1. Sn2GeSTe2 in No. 156: MACE-MPA-0 (machine-learned potential) shear modulus (Hill average) 10.53 GPa, Young's modulus (Hill average) 27.63 GPa, elastic constant C11 59.05 GPa, elastic constant C12 21.90 GPa, elastic constant C13 19.92 GPa, elastic constant C33 20.07 GPa